Crystal  System  Functional  Remark  Result
hydrogen-passivated (2×1) reconstruction of the silicon (001) surface, outside the reaction site  reaction AsH3(g) → AsH2* + H* (dissociative adsorption) at the two atoms of one dimer (bare Si and bare Si), 2.36 nm² cell  transition-state theory on HSE06-D3(BJ)//r2SCAN+rVV10 with a ωB97M-V cluster correction  r2SCAN+rVV10 missed its lab check on barriers  base-10 logarithm of the per-site rate (s⁻¹, per free site) of barrier crossing from the gas at 1 Torr and 400 °C 3.3; base-10 logarithm of the per-site rate (s⁻¹, per free site) of barrier crossing from the gas at 1 Torr and 600 °C 3.2; base-10 logarithm of the per-site rate (s⁻¹, per free site) of barrier crossing from the gas at 1 Torr and 800 °C 3.1; base-10 logarithm of the per-site rate (s⁻¹, per free site) of barrier crossing from the gas at 1 Torr and 1000 °C 3.1; base-10 logarithm of the rate constant (s⁻¹) at 400 °C, with the adsorbed state as the initial state 7.6; base-10 logarithm of the rate constant (s⁻¹) at 600 °C, with the adsorbed state as the initial state 8.8
α-cristobalite SiO2(101) at a single-silanol coverage of 4.9 groups/nm²  etch step (*O)2Si(OH)2 + H2O(g) → (*O)Si(OH)3 + *OH (H2O breaking the Si-O back bond, with a neighbouring group of the surface as the proton's relay; once the site has reacted with 1 H2O), 1.63 nm² cell  transition-state theory on rev-vdW-DF2//r2SCAN+rVV10  r2SCAN+rVV10 missed its lab check on barriers; a higher saddle may lie on the way  log10 reaction rate (s⁻¹ per free site, from gas, 1 Torr, 25 °C) -18.5; log10 reaction rate (s⁻¹ per free site, from gas, 1 Torr, 250 °C) -10.2; log10 reaction rate (s⁻¹ per free site, from gas, 1 Torr, 600 °C) -5.7; log10 of the forward rate constant (s⁻¹) at 25 °C, starting from the adsorbed reactant -17.8; log10 of the forward rate constant (s⁻¹) at 250 °C, starting from the adsorbed reactant -5.3; log10 of the forward rate constant (s⁻¹) at 600 °C, starting from the adsorbed reactant 1.3